Calculated properties

CeCoB4(111) surface (Cmmm, #65) by r2SCAN meta-GGA -> work function 3.37 eV
Ta5B2As(001) surface (I4/mcm, #140) by r2SCAN meta-GGA -> work function 4.31 eV
CoMn4FeN4 (Cmmm), (100) surface by r2SCAN meta-GGA -> work function 3.59 eV
GdCo(001) surface (I41/amd, #141) by r2SCAN meta-GGA -> work function 2.30 eV
PaFe2Al (Fm-3m), (110) surface by r2SCAN meta-GGA -> work function 3.27 eV
NbV2Ga (P42/mmc), (001) surface by r2SCAN meta-GGA -> work function 3.80 eV
ThHf2Fe9(10-10) surface (P63/mmc, #194) by r2SCAN meta-GGA -> work function 3.67 eV
MgV2B6(10-11) surface (P63/mmc, #194) by GGA-PBEsol -> work function 4.37 eV